Calculated properties

Q: What does r2SCAN+rVV10 give for BeI4Sr (I4_1/amd)?
A: The net spin moment is 0.00 μB per atom.

Q: What does r2SCAN with the coupling to phonons give for Ca3BC17 (Amm2) (spin-orbit: if heavy)?
A: The electronic heat capacity coefficient calculated with r2SCAN, after any correction for spin-orbit interaction is 19.77 mJ/(mol K²).